We ran TASK on r2SCAN geometries on Zn2SnO4 (P4122) with Ce on 6.25% of the Zn sites (1.5×10²¹ cm⁻³) (periodic array of neutral dopants, site beside 4 O, at the undoped r2SCAN lattice, site symmetry 2, no spin-orbit coupling) (remark: not checked against measurements; one dopant per cell can't show mixed charge states) and found that its free-electron count per dopant is 1. We ran rev-vdW-DF2 on r2SCAN+rVV10 geometries on single rhenium adatom on suspended monolayer SnS2 (1T polytype) without defects (remark: not checked against measurements; a lower state that displaces an atom of the sheet isn't counted) and found that its through-plane migration barrier across the sheet from the deepest site is 2.12 eV. When gaseous SrCl2 (name: strontium dichloride) is calculated with binary-encounter-Bethe (BEB) theory on G0W0 levels//ωB97X-D3(BJ) (remark: not checked against measurements), the Maxwellian EII rate coefficient at kT_e = 2 eV is 4.8e-16 m³/s, the Maxwellian EII rate coefficient at kT_e = 3 eV is 3.8e-15 m³/s, the Maxwellian EII rate coefficient at kT_e = 5 eV is 2.3e-14 m³/s and the Maxwellian EII rate coefficient at kT_e = 10 eV is 1e-13 m³/s. When an O atom (bonded to 3 Ga and 1 Zn; to 2 Ga and 1 Zn without the defect; 2.67 Å from the defect) at an O vacancy with one H 2.2 Å away (charge -1; as H on metal; the missing O was bonded to 2 Ga and 1 Zn; the metals nearest to the vacant site are Ga at 1.2 Å, Zn at 1.9 Å, Ga at 2.4 Å, Ga at 2.7 Å and Zn at 3.1 Å) in amorphous Ga-Zn-O with Ga:Zn = 2:1 is calculated with HSE06 on r2SCAN geometries (remark: such values missed their lab check; a learned potential made the glass; metals trap two of the electrons), the nuclear quadrupole coupling constant C_Q of ¹⁷O is 2.49 MHz. When 4H-SiC (P63mc) with Zn on 2.78% of the Si sites (1.3×10²¹ cm⁻³) (periodic array of neutral dopants, site beside 4 C (hexagonal), at the undoped r2SCAN lattice, site symmetry 3m, no spin-orbit coupling) is calculated with r2SCAN (remark: not checked against measurements; another form is close in energy, and other methods may prefer it; the valence band edge is ill-defined), the doping-induced shift of the lowest level of the split valence band edge (majority spin) is -0.291 eV, the majority-spin spectral weight of the lowest VBM sublevel is 34 %, the shift of the second-lowest majority-spin VBM-derived level upon doping is 0.187 eV and the share of the valence-band-edge spectral weight in its second-lowest split component (majority spin) is 63 %. When the complex formed by carbon on the oxygen site and gallium on the zirconium site in monoclinic zirconia (charge 0, spin 1/2, on the O site with 3 Zr at a mean 2.09 Å, about C1 symmetry, nucleus: O with 3 Zr at 2.03 to 2.18 Å, 2.98 Å from the atom with the most spin) is calculated with PBEsol on HSE06 geometries (remark: this charge is never the stable one), the ¹⁷O isotropic hyperfine coupling constant is -6.13 MHz, the electron–nuclear dipolar coupling constant T for ¹⁷O (A∥ = A_iso + 2T) is -2.56 MHz, the e²qQ/h for ¹⁷O is 0.47 MHz and the Voronoi spin population of the atom is 0.021 electrons. We ran r2SCAN+rVV10 on Ti:HfO2 in the antipolar Pbca phase, 6.25 cation% Ti (epitaxial constraint: polar phase (001), biaxial strain 0%, orientation of lowest energy for this phase, 1 SQS, Hf30Ti2O64) and found that its average volume per cation is 32.47 Å3 and its half the trace of the in-plane stress tensor (tensile positive) is -0.7 GPa. When S on O's site next to a vacancy of Si in alpha-quartz SiO2 in P3221 (charge -1, spin 1/2, about C1 symmetry, nucleus: Si with 4 O at 1.58 to 1.65 Å, 3.23 Å from the atom with the most spin) is calculated with DD-PBE0 on HSE06 geometries (remark: this charge is never the stable one; the isotropic part lacks core polarization), the ²⁹Si a_iso is 4.38 MHz and the ²⁹Si anisotropic hyperfine parameter b (with A∥ = a + 2b) is -2.70 MHz. When a C atom (bonded to 2 H and 2 C) of intact adsorbed CpH on clean (110) surface of molybdenum (0.89 nm⁻² coverage) is calculated with RPBE ΔSCF on r2SCAN+rVV10 geometries (remark: its lab check passed, but had no case like this), the C 1s BE (vs. E_F, one-point calibration to experiment) is 284.88 eV. When O vacancy with added N near the amorphous HfO2/amorphous SiO2 interface (5.5 angstroms inside the HfO2 (amorphous) from interface 1) is calculated with r2SCAN (remark: one site in one model; a lower structure may be missing; includes a wider rearrangement of the stack; not checked against measurements), the binding energy with respect to atomic N (positive = exothermic binding), q = +2 → +2 is 2.03 eV. We ran transition-state theory with Eckart tunneling on ωB97M-V//ωB97X-D3(BJ) on the gas-phase reaction Hf(CH3O)(MeCp)2(CH3) + cyclo[OSiH2OSiH2OSiH2] → Hf(OSiH2OSiH2OSiH2OCH3)(MeCp)2(CH3) (second reactant: a molecular model of a siloxane ring of three Si; surface modeled: silica) (remark: not checked against measurements; overstated, as the saddle lies below the reactants) and found that its log10 per-collision reaction probability (HPL, 100 °C) is -8.2, its log10 per-collision reaction probability (HPL, 200 °C) is -8.2, its log10 per-collision reaction probability (HPL, 300 °C) is -8.2 and its log10 per-collision reaction probability (HPL, 400 °C) is -8.1. We ran binary-encounter-Bethe (BEB) theory on G0W0 levels//ωB97X-D3(BJ) on gaseous GaMeCl (name: chloro(methyl)gallium) (remark: not checked against measurements) and found that its electron impact energy at maximum σ_ion is 69 eV. When *O3 → *O2 + *O on Ru(10-15) predosed with oxygen to 8.9 atoms nm⁻² (cell cross-section 1.35 nm^2) is calculated with harmonic transition-state theory on rev-vdW-DF2 (remark: this method missed its lab check on clean surfaces' barriers; the layer rearranges into a higher form than its reference, and a lower one may exist; the search may have missed a lower arrangement of the layer; the barrier may be far too high, as the top wasn't joined to the reactant; any barrier to entering the layer is left out; no saddle, as the path falls straight to the products), the base-10 logarithm of the reaction probability per incident gas molecule at 300 °C, if not blocked by the layer is 0.0. We ran TASK on an N vacancy with added OH near the interface of Si3N4 on the polar faces of GaN (GaN(0001)/a-Si3N4, Ga face, interface 1, distance 1.2 Å into a-Si3N4) (remark: one site in one model; shallow levels aren't counted; the passivant doesn't stay bonded at the defect) and found that its stable charge state q at E_F = E_V (GaN) is 2 e and its q(E_F = E_CBM), GaN is 0.00 e. When the complex formed by lanthanum on the aluminum site and interstitial copper in alpha-alumina in No. 167 (charge +3, spin 1, about C1 symmetry, nucleus: O with 1 Cu at 1.87 Å, 3 Al at 1.89 to 2.11 Å and 1 La at 2.53 Å, 1.87 Å from the atom with the most spin) is calculated with HSE06, the p-projected spin magnetization within the atom's PAW sphere is 0.165 electrons. When the Ruddlesden-Popper phase Sr3Ti2O7 with 2 La-for-Sr and 2 Na-for-Sr substitutions per 2 formula units (lowest arrangement found, stress-free, space group Cc, the ideal Ruddlesden-Popper cell's axes a ≤ b, single domain at 0 K and fixed strain) is calculated with r2SCAN+rVV10 with PBEsol's Born charges and ε∞ (remark: this method missed its lab check; the cell is polar, so this may be a frozen ferroelectric's response; its force constants are noisier than usual), the P_ind at 1 MV/cm along the more polarizable of +a and −a is 6.43 μC/cm² and the stored energy density at 1 MV/cm along a (softer field polarity) is 3.08 J/cm³. When a supported Mn_4 cluster on a single layer of MoS2 (minimum-energy configuration found, non-reacted with the surface) is calculated with rev-vdW-DF2 (remark: the same calculation in r2SCAN+rVV10 missed its lab check; rests on an intact structure that is metastable against reacting with the surface; its magnetic state differs between methods), the per-atom dissociation energy of the supported cluster into isolated adatoms is 0.88 eV and the detachment energy of one atom to an isolated adatom is 1.52 eV. We ran r2SCAN+rVV10 on the etch step F2(g) → F (on a further Ge) + F (on a further Ge), with the surface's Ge-H parted, and Ge-H and H-F formed (the first reaction of F2 near the Ge-Ge back bond of (*Ge)GeF3; once the site has reacted with 2 HF) on Ge(111) with a monolayer of H (one on each outermost Ge atom) (supercell cross-section 1.25 nm²) and found that its zero-point energy correction to the adsorption energy prior to reaction is 0.01 eV and its ZPE correction to the reaction energy (separated reactants → product) is 0.08 eV. When a Hf atom (bonded to 3 N, H and C, and to Ta of the surface) of intact adsorbed HfCp(NMe2)3 on bare Ta(110) (coverage 0.81 per nm²) is calculated with r2SCAN ΔSCF on r2SCAN+rVV10 geometries (remark: its lab check passed, but had no case like this; partly dissociated, with a bond stretched by over 18%; its calibration, in a metal, may not carry over; less sure for a transition metal in a compound), the Hf 4f7/2 BE (vs. E_F, one-point calibration to experiment) is 15.15 eV. We ran r2SCAN+rVV10 on Cl_Se adjacent to V_Se in the same Se plane, free-standing 2H-MoSe2 single layer (remark: a lower bound, as the guest's own compounds aren't counted; not checked against measurements) and found that its E_f (q = 0, Mo-rich, μ_Cl from Cl2 gas) is 0.95 eV and its E_f (q = 0, Se-rich, μ_Cl from Cl2 gas) is 3.00 eV. We ran HSE06 on a vacancy of O next to a vacancy of O in monoclinic HfO2 in P21/c (on the O site with 4 Hf neighbours at a mean 2.20 Å and the O site with 3 Hf neighbours at a mean 2.08 Å, net spin 0 μB at charge +2 and 1 μB at charge +1, in a metastable form at charge +2) (remark: the pair isn't bound at some charges; such values missed their lab check) and found that its reorganization energy in charge state +2, from the optimized geometry of charge state +1 is 0.83 eV, its electron–phonon coupling strength (Huang–Rhys factor) in charge state +2, from the geometry of charge state +1 is 27, its energy of the effective phonon mode at charge +2, 1D configuration coordinate for the +2/+1 transition is 23 meV, its reorganization energy in charge state +1, from the optimized geometry of charge state +2 is 0.82 eV, its electron–phonon coupling strength (Huang–Rhys factor) in charge state +1, from the geometry of charge state +2 is 27 and its energy of the effective phonon mode at charge +1, 1D configuration coordinate for the +2/+1 transition is 23 meV. We ran r2SCAN on r2SCAN+rVV10 geometries on a surface Ge atom (bonded to 3 Si, and to B of the adsorbate; 0.4 Å below the adsorbate-free surface's top heavy atom) beside reacted BCl3 (split into BCl2 (on Ge) and Cl (on Si)) on adsorbate-free (100) surface of Si0.5Ge0.5 with p(2×2)-ordered tilted dimers (0.82 nm⁻² coverage) (remark: one random arrangement of the alloy; other products may be lower) and found that its Bader effective charge of germanium in the ground state is -0.12 e and its Bader charge of Ge with the core hole (hole charge included) is -0.81 e. When SiCl4* → SiCl3* + Cl* on Si-terminated C54-TiSi2(111) with 13.2 F/nm² preadsorbed (cell cross-section 1.36 nm^2) is calculated with harmonic transition-state theory on rev-vdW-DF2 (remark: this method missed its lab check on clean surfaces' barriers; the layer has a lower arrangement that the search missed; the barrier may be too high, as the path starts above the reactants' lowest state; the surface itself rearranges; counts from the reactant's rearranged layer; the top may be too high, as its layer is in a higher form than the reactant's; the search may have missed a lower arrangement of the layer; may include a further rebuilding of the surface; the layer is metastable; may be too fast, as any rise to the separated fragments isn't counted), the base-10 logarithm of the reaction probability per incident gas molecule at 300 °C, if not blocked by the layer is -25.7. When a Si atom (bonded to 1 H at 1.48 Å and 4 O at 1.70 to 1.78 Å; bonded to the added H; 4.1 Å into the amorphous SiO2 from the interface) at interstitial H (charge -1; 4.5 Å into the amorphous SiO2 from the interface) in a stack of amorphous Al2O3 on amorphous SiO2 is calculated with r2SCAN ΔSCF on HSE06 geometries (remark: atoms' shifts narrowly missed their lab check; one small model of the interface; the frozen core made Si's shifts 12% too large in test molecules), the ΔE_B(Si 2p) relative to the same atom in the defect-free system is -2.29 eV. We ran LAK on r2SCAN geometries on an O atom (bonded to 3 Ga; 3.26 Å from the defect) at an O vacancy holding one H (charge +1; as H on metal; the missing O was bonded to 1 In and 2 Ga; nearest metals Ga at 2.0 Å, In at 2.1 Å, Ga at 3.0 Å, Ga at 3.1 Å and Ga at 3.6 Å) in amorphous In-Ga-O with In:Ga = 1:5 (remark: such values missed their lab check; a learned potential made the glass) and found that its nuclear quadrupole coupling constant C_Q of ¹⁷O is 5.13 MHz. We ran HSE06 on r2SCAN geometries on a Zn atom (bonded to 4 O; 2.66 Å from the defect) at interstitial H (charge -1; as H on metal; nearest metals Zn at 1.6 Å, Zn at 1.7 Å, Zn at 2.7 Å, Zn at 2.9 Å and Zn at 3.0 Å) in amorphous Ga-Zn-O with Ga:Zn = 1:5 (remark: such values missed their lab check; a learned potential made the glass; usually not the lowest form at this charge; includes a lasting rearrangement of the glass; the sign means little, as η is near 1) and found that its QCC C_Q for Zn-67 is -26.5 MHz. We ran r2SCAN+rVV10 on orthorhombic phosphorus in No. 64 (orthorhombic black phosphorus, a < c < b setting, relaxed uniaxial [001] tension) and found that its true tensile stress at 15% strain is 6.15 GPa, its true tensile stress at 17.5% strain is 6.93 GPa, its true tensile stress at 20% strain is 7.50 GPa, its true tensile stress at 22.5% strain is 8.05 GPa, its true tensile stress at 25% strain is 8.29 GPa and its true tensile stress at 27.5% strain is 8.47 GPa. When an H atom (neighbours Zn at 1.63 Å (which has 3 O), Zn at 1.75 Å (3 O); nearest O at 2.62 and 2.75 Å) at an O vacancy holding one H (charge 0; as H on metal; the missing O was bonded to 1 In and 3 Zn; nearest metals Zn at 2.0 Å, Zn at 2.3 Å, Zn at 2.3 Å, In at 2.4 Å and Zn at 2.7 Å) in amorphous In-Zn oxide (In:Zn = 1:2) is calculated with r2SCAN (remark: not checked against measurements; a learned potential made the glass; it may ionize in a larger cell; this form is never the stable one in HSE06), the Fermi contact term of the ¹H hyperfine interaction is 31.2 MHz, the ¹H hyperfine coupling tensor principal component (smallest in magnitude) is 27.9 MHz, the principal ¹H hyperfine coupling constant of intermediate magnitude is 28.3 MHz and the ¹H A-tensor principal value (largest by absolute value) is 37.5 MHz. We ran r2SCAN on Mn substituting for Ni at the Σ3 (111)[1-10] symmetric tilt grain boundary in fluorite NiSi2 (one solute atom per 0.88 nm²) (remark: not checked against measurements) and found that its min E_seg vs. substitutional solute in bulk NiSi2 (E_seg < 0: segregation favored) is 1.52 eV. When AlN:Ca,Ti (16.7 and 16.7 cat%, respectively), layered hexagonal structure with the layers fixed flat (in-plane lattice fixed to that of wurtzite (0001) at +2% biaxial strain, one Al32Ca8Ti8N48 special quasirandom structure) is calculated with LDA (remark: not checked against measurements), the lattice constant a is 3.294 angstrom and the c is 4.384 angstrom. We ran r2SCAN on HSE06 geometries on palladium on the silicon site in 4H-silicon carbide in No. 186 (4H polytype, charge +1, spin 1/2, on the hexagonal site of Si, about C3v symmetry, nucleus: Si with 4 C at 1.86 to 1.88 Å, 1.86 Å from the atom with the most spin, mean of 3 alike) (remark: the isotropic part lacks core polarization) and found that its ²⁹Si a_iso is 17.8 MHz and its ²⁹Si anisotropic hyperfine parameter b (with A∥ = a + 2b) is -0.08 MHz. When isolated Ag_ad on W(110) (biaxial tension, ε = 1.5%) is calculated with RPBE (remark: the same calculation in r2SCAN+rVV10 missed its lab check on metal adatoms), the energy change on adsorbing an isolated atom on the surface (negative if bound) is -2.347 eV.